DFT results

Q: What does RPA give for D03 trimanganese silicide (geometry optimized with r2SCAN) (remark: from α-Mn)?
A: The enthalpy of formation is -0.29 eV per atom.
Experimentally, it has a formation enthalpy of -137 kJ/mol (298 K).

Q: What does optB88-vdW give for epsilon-Cu3Sn in Cmcm?
A: The enthalpy of formation is 0.03 eV per atom.
When Cu3Sn (phase not stated) is measured, the formation enthalpy is -8 kcal/mol, or -0.087 eV/atom (298 K).

Task: estimate the HSEsol result for alpha-zirconium monosilicide in Pnma.
Answer: enthalpy of formation -1.08 eV per atom
In experiments on it, the formation enthalpy is -37 kcal/mol (FeB type, 298 K).

Q: What does PBEsol give for orthorhombic antimony trisulfide?
A: The enthalpy of formation is -0.29 eV per atom.
In the lab, Sb2S3 (Pnma) shows a formation enthalpy of -34.656 kcal/mol (antimonite, 298 K).

Q: What does B3LYP give for CrC6O6 in Pnma (remark: it relaxed far from the starting structure)?
A: The enthalpy of formation is -0.83 eV per atom.

Q: What does LDA give for Sr2Bi2O5 in Pnma?
A: The enthalpy of formation is -2.23 eV per atom.

Task: estimate the r2SCAN0 result for FeSi-type osmium monosilicide in P213.
Answer: enthalpy of formation -0.60 eV per atom
Experimentally, OsSi (P213) has a formation enthalpy of -65.2 kJ/mol, or -0.338 eV/atom (298 K).

Task: estimate the AM05 result for Fe2P-type Pt2Ge in P-62m.
Answer: enthalpy of formation -0.38 eV per atom